Calculated properties

Task: estimate the r2SCAN+rVV10 result for hexagonal MoTe2 (2H, P63/mmc) with 6.25% F occupancy of the Te site (1.6×10²¹ F atoms/cm³) (bulk layered crystal, periodic neutral dopants, undoped r2SCAN+rVV10 lattice, site symmetry 3m) (remark: not checked against measurements; another form is close in energy, and other methods may prefer it).
Answer: average F nearest-neighbor distance 2.260 Å, magnitude of the F off-centring from the lattice site 0.25 Å, total spin moment per impurity 0.84 μB, mean NN distance dNN of the replaced atom (undoped host) 2.722 Å, mean stress-free linear lattice strain -0.786 % and eigenstrain along the c axis 0.270 %